DFT results

- Fr2RbLuF6 [Fm-3m], (110) slab, 6.8 Å thick: r2SCAN+D3(BJ)-ATM theoretical Eg 5.15 eV
- MgZn4Se5 [I-4], (100) surface, 18.0 Å film: hybrid DFT (HSE06) E_surf 0.74 J m-2
- NiSeS [P213], (001) surface, 8.5 Å film: DFT (LDA) (remark: doubtful: it includes the strain energy of another functional's geometry) E_surf 0.67 J m-2
- LaAu2Zn2 [I4/mmm], V_Au⁰, 25-atom supercell, elemental reference states: hybrid DFT (HSE06) (remark: doubtful: it includes the strain energy of another functional's geometry) formation energy 1.51 eV
- Ca2Pt7GaSi3 [I-4m2], V_Si⁰ (5-fold site), periodic cell with 26 atoms: DFT (LDA) near-Fermi-level density of states (DOS, window half-width ≈ 0.4 eV) 0.395 states/eV per atom
- Pt8Ag [P-31m]: r2SCAN+SOC near-Fermi-level density of states (DOS, window half-width ≈ 0.2 eV) 1.299 states/eV per atom
- PtTeSe4 [C2/m]: HSE06+D3(BJ) near-Fermi-level density of states (DOS, window half-width ≈ 0.2 eV) 0.234 states/eV per atom
- Ca3Ir4Sn4 [I-43m], (001) slab, 8.0 Å thick: r2SCAN+SOC WF 4.37 eV
- Nb2V3W3 [Cmmm]: MACE-MPA-0 (machine-learned potential) compression modulus 244 GPa
- Ag3Sc2AlO6 [C2/m]: HSE06+BSE median ħω of optical transitions 5.453 eV
- Mg2BeHg9S6Te6 [Cm]: DFT (r2SCAN) mean nearest-neighbor distance dNN(Be) 2.091 Å, mean nearest-neighbor distance dNN(Mg) 2.413 Å
- LaNiGa3 [I-4m2]: DFT (r2SCAN) volume per atom 18.6 Å³/atom
- scheelite-type ScVO4 [I41/a], Te substituting for V, 1 in 4: r2SCAN+rVV10 net spin magnetic moment per cell 1 Bohr magnetons, max. atomic spin moment ms 0.401 Bohr magnetons
- InMnI3, (110) surface slab, roughly 8 angstroms thick, using the ordered phase's crystallographic axes, outermost iodine atoms replaced by chlorine: DFT (r2SCAN) EA 3.84 eV
- K3Na3Nb8P5O35 [R32]: DFT (PBEsol) ΔHf -2.58 eV/atom
- Tl5BiTe4 [C2/m], (010) slab, 9.0 Å thick: hybrid DFT (HSE06) theoretical Eg 1.15 eV